Calculated properties

With LAK with a full core hole on r²SCAN geometries, we obtain for an O atom (neighbours Ga at 1.89 Å (which has 4 O), Zn at 2.00 Å (4 O), Zn at 2.12 Å (4 O), Zn at 2.13 Å (4 O); 2.41 Å from the defect) at an O vacancy (charge 0; the missing O was bonded to 1 In and 3 Zn; nearest metals In at 1.5 Å, Zn at 2.0 Å, Zn at 2.1 Å, Zn at 2.2 Å and Ga at 3.9 Å) in InGaZnO4 with an amorphous structure (remark: such values missed their lab check; a learned potential made the glass) a shift in the O K-edge absorption threshold with respect to the same atom without the defect of -0.11 eV and a shift of the intensity-weighted mean energy of the O K-edge absorption vs. the same atom with the defect absent of -0.14 eV. With LAK with a full core hole on r²SCAN geometries, we obtain for an O atom (neighbours Zn at 1.83 Å (which has 3 O), Ga at 1.85 Å (4 O), Zn at 1.95 Å (5 O); 3.48 Å from the defect) at an O vacancy (charge +2; the missing O was bonded to 1 Ga and 2 Zn; nearest metals Zn at 2.4 Å, Zn at 2.5 Å, Ga at 3.0 Å, Zn at 3.6 Å and Zn at 3.6 Å) in amorphous oxide with a metal composition of In:Ga:Zn = 1:1:2 (remark: such values missed their lab check; a learned potential made the glass) a shift in the O K-edge absorption threshold with respect to the same atom without the defect of -0.54 eV and a shift of the intensity-weighted mean energy of the O K-edge absorption vs. the same atom with the defect absent of 0.17 eV. Calculations on an O atom (of a hydroxyl; neighbours Zn at 2.01 Å (which has 5 O), Zn at 2.04 Å (4 O), Zn at 2.08 Å (5 O); H at 1.007 Å; 1.01 Å from the defect) at interstitial H (charge +1; as a hydroxyl; nearest metals Zn at 2.3 Å, Zn at 2.3 Å, Zn at 2.5 Å, In at 2.6 Å and In at 2.7 Å) in amorphous In-Ga-Zn oxide (In:Ga:Zn = 3:1:2) with r²SCAN with a full core hole (remark: such values missed their lab check; a learned potential made the glass) yield a shift in the O K-edge absorption threshold with respect to the same atom without the defect of 1.56 eV and a shift of the intensity-weighted mean energy of the O K-edge absorption vs. the same atom with the defect absent of 0.83 eV. Calculations on an O atom (of a hydroxyl; neighbours In at 2.20 Å (which has 5 O), In at 2.27 Å (6 O), In at 2.42 Å (6 O); H at 0.970 Å; 0.97 Å from the defect) at interstitial H (charge +1; as a hydroxyl; nearest metals In at 2.6 Å, In at 2.7 Å, In at 2.7 Å, Zn at 2.8 Å and Ga at 3.2 Å) in amorphous oxide with a metal composition of In:Ga:Zn = 2:1:1 with LAK with a full core hole on r²SCAN geometries (remark: such values missed their lab check; a learned potential made the glass) yield a shift in the O K-edge absorption threshold with respect to the same atom without the defect of 2.13 eV and a shift of the intensity-weighted mean energy of the O K-edge absorption vs. the same atom with the defect absent of 0.83 eV. Calculations on an O atom (neighbours Zn at 1.94 Å (which has 4 O), Zn at 1.95 Å (4 O), Zn at 2.01 Å (4 O), Zn at 2.02 Å (3 O); 2.6 Å from the defect) at an O vacancy (charge 0; the missing O was bonded to 1 In and 3 Zn; nearest metals Zn at 1.5 Å, Zn at 1.7 Å, In at 1.9 Å, Zn at 2.5 Å and Zn at 3.6 Å) in amorphous oxide with a metal composition of In:Ga:Zn = 1:1:4 with r²SCAN with a full core hole (remark: such values missed their lab check; a learned potential made the glass) yield a shift in the O K-edge absorption threshold with respect to the same atom without the defect of -0.06 eV and a shift of the intensity-weighted mean energy of the O K-edge absorption vs. the same atom with the defect absent of -0.22 eV. Calculations on an O atom (neighbours In at 2.14 Å (which has 5 O), In at 2.18 Å (6 O), In at 2.29 Å (4 O), In at 2.34 Å (6 O); 2.76 Å from the defect) at an O vacancy (charge 0; the missing O was bonded to 3 In; nearest metals In at 1.7 Å, In at 2.0 Å, In at 2.1 Å, In at 3.7 Å and In at 3.7 Å) in amorphous indium gallium oxide with an atomic In:Ga ratio of 3:1 with LAK with a full core hole on r²SCAN geometries (remark: such values missed their lab check; a learned potential made the glass; the structure isn't a minimum in HSE06; it may ionize in a larger cell) yield a shift in the O K-edge absorption threshold with respect to the same atom without the defect of -0.09 eV and a shift of the intensity-weighted mean energy of the O K-edge absorption vs. the same atom with the defect absent of -0.07 eV. Calculations on an O atom (neighbours Zn at 2.00 Å (which has 4 O), In at 2.17 Å (6 O), In at 2.17 Å (5 O), In at 2.20 Å (5 O); 2.75 Å from the defect) at an O vacancy (charge +2; the missing O was bonded to 3 In and 1 Zn; nearest metals In at 2.3 Å, In at 2.3 Å, Zn at 2.6 Å, In at 2.6 Å and In at 3.7 Å) in amorphous In-Ga-Zn oxide (In:Ga:Zn = 5:1:3) with LAK with a full core hole on r²SCAN geometries (remark: such values missed their lab check; a learned potential made the glass) yield a shift in the O K-edge absorption threshold with respect to the same atom without the defect of -0.54 eV and a shift of the intensity-weighted mean energy of the O K-edge absorption vs. the same atom with the defect absent of -0.02 eV. Calculations on an O atom (of a hydroxyl; neighbours In at 2.22 Å (which has 6 O), In at 2.29 Å (6 O), In at 2.36 Å (7 O); H at 0.971 Å; 0.97 Å from the defect) at interstitial H (charge +1; as a hydroxyl; nearest metals In at 2.7 Å, Ga at 2.7 Å, In at 2.8 Å, In at 2.8 Å and Ga at 3.2 Å) in amorphous In-Ga-Zn oxide (In:Ga:Zn = 4:2:3) with LAK with a full core hole on r²SCAN geometries (remark: such values missed their lab check; a learned potential made the glass) yield a shift in the O K-edge absorption threshold with respect to the same atom without the defect of 2.03 eV and a shift of the intensity-weighted mean energy of the O K-edge absorption vs. the same atom with the defect absent of 0.88 eV. With LAK with a full core hole on r²SCAN geometries, we obtain for an O atom (of a hydroxyl; neighbours Ga at 1.88 Å (which has 4 O), Ga at 1.99 Å (5 O); H at 0.983 Å; 0.98 Å from the defect) at interstitial H (charge +1; as a hydroxyl; nearest metals Ga at 2.4 Å, Ga at 2.5 Å, Ga at 2.7 Å, Ga at 3.1 Å and Ga at 3.3 Å) in Ga2O3 with an amorphous structure (remark: such values missed their lab check; a learned potential made the glass; includes a lasting rearrangement of the glass) a shift in the O K-edge absorption threshold with respect to the same atom without the defect of 1.60 eV and a shift of the intensity-weighted mean energy of the O K-edge absorption vs. the same atom with the defect absent of 0.83 eV. With r²SCAN with a full core hole, we obtain for an O atom (of a hydroxyl; neighbours In at 2.12 Å (which has 6 O), Zn at 2.15 Å (5 O), In at 2.34 Å (6 O); H at 1.005 Å; 1.0 Å from the defect) at interstitial H (charge +1; as a hydroxyl; nearest metals In at 2.5 Å, In at 2.7 Å, In at 2.8 Å, Zn at 2.8 Å and In at 2.9 Å) in amorphous In-Ga-Zn oxide (In:Ga:Zn = 2:1:2) (remark: such values missed their lab check; a learned potential made the glass; includes a lasting rearrangement of the glass) a shift in the O K-edge absorption threshold with respect to the same atom without the defect of 1.60 eV and a shift of the intensity-weighted mean energy of the O K-edge absorption vs. the same atom with the defect absent of 1.45 eV. With LAK with a full core hole on r²SCAN geometries, we obtain for an O atom (neighbours Ga at 1.81 Å (which has 4 O), Zn at 1.88 Å (4 O), Zn at 1.91 Å (4 O); 2.96 Å from the defect) at an O vacancy (charge +2; the missing O was bonded to 1 Ga and 3 Zn; nearest metals Zn at 2.0 Å, Zn at 2.5 Å, Zn at 2.7 Å, Ga at 2.8 Å and Ga at 3.1 Å) in amorphous oxide with a metal composition of In:Ga:Zn = 1:3:6 (remark: such values missed their lab check; a learned potential made the glass; includes a lasting rearrangement of the glass) a shift in the O K-edge absorption threshold with respect to the same atom without the defect of -0.55 eV and a shift of the intensity-weighted mean energy of the O K-edge absorption vs. the same atom with the defect absent of 0.31 eV. Calculations on an O atom (neighbours Zn at 1.89 Å (which has 4 O), Zn at 1.91 Å (4 O), Zn at 2.07 Å (3 O), In at 2.21 Å (7 O); 2.88 Å from the defect) at an O vacancy (charge 0; the missing O was bonded to 1 In and 3 Zn; nearest metals In at 1.5 Å, Zn at 1.5 Å, Zn at 2.4 Å, Zn at 2.9 Å and In at 3.5 Å) in amorphous In-Ga-Zn oxide (In:Ga:Zn = 5:1:6) with LAK with a full core hole on r²SCAN geometries (remark: such values missed their lab check; a learned potential made the glass; it may ionize in a larger cell) yield a shift in the O K-edge absorption threshold with respect to the same atom without the defect of 0.49 eV and a shift of the intensity-weighted mean energy of the O K-edge absorption vs. the same atom with the defect absent of 0.24 eV. With r²SCAN with a full core hole, we obtain for an O atom (of a hydroxyl; neighbours In at 2.17 Å (which has 5 O), In at 2.34 Å (6 O), In at 2.59 Å (7 O); H at 0.980 Å; 0.98 Å from the defect) at interstitial H (charge +1; as a hydroxyl; nearest metals In at 2.7 Å, In at 2.7 Å, In at 2.9 Å, Ga at 2.9 Å and In at 3.0 Å) in amorphous In-Ga oxide (In:Ga = 1:1) (remark: such values missed their lab check; a learned potential made the glass) a shift in the O K-edge absorption threshold with respect to the same atom without the defect of 2.13 eV and a shift of the intensity-weighted mean energy of the O K-edge absorption vs. the same atom with the defect absent of 0.89 eV. With r²SCAN with a full core hole, we obtain for an O atom (neighbours Ga at 1.86 Å (which has 4 O), In at 2.12 Å (5 O), In at 2.37 Å (6 O); 2.2 Å from the defect) at an O vacancy (charge +2; the missing O was bonded to 2 In and 1 Ga; nearest metals Ga at 1.9 Å, In at 2.2 Å, In at 2.2 Å, In at 3.4 Å and In at 3.8 Å) in amorphous oxide with a metal composition of In:Ga:Zn = 3:1:1 (remark: such values missed their lab check; a learned potential made the glass; includes a lasting rearrangement of the glass) a shift in the O K-edge absorption threshold with respect to the same atom without the defect of 0.32 eV and a shift of the intensity-weighted mean energy of the O K-edge absorption vs. the same atom with the defect absent of 0.21 eV. Calculations on an O atom (neighbours In at 2.07 Å (which has 5 O), In at 2.08 Å (6 O), In at 2.10 Å (5 O); 2.94 Å from the defect) at an O vacancy (charge +2; the missing O was bonded to 3 In; nearest metals In at 2.4 Å, In at 2.6 Å, In at 2.8 Å, In at 3.8 Å and In at 3.9 Å) in In2O3 with an amorphous structure with r²SCAN with a full core hole (remark: such values missed their lab check; a learned potential made the glass) yield a shift in the O K-edge absorption threshold with respect to the same atom without the defect of -0.23 eV and a shift of the intensity-weighted mean energy of the O K-edge absorption vs. the same atom with the defect absent of -0.05 eV. Calculations on an O atom (of a hydroxyl; neighbours In at 2.12 Å (which has 6 O), In at 2.27 Å (5 O), In at 2.31 Å (6 O); H at 1.002 Å; 1.0 Å from the defect) at interstitial H (charge +1; as a hydroxyl; nearest metals In at 2.7 Å, In at 2.7 Å, In at 2.8 Å, In at 2.8 Å and In at 2.9 Å) in amorphous In-Ga-Zn oxide (In:Ga:Zn = 10:1:1) with LAK with a full core hole on r²SCAN geometries (remark: such values missed their lab check; a learned potential made the glass) yield a shift in the O K-edge absorption threshold with respect to the same atom without the defect of 2.23 eV and a shift of the intensity-weighted mean energy of the O K-edge absorption vs. the same atom with the defect absent of 1.26 eV.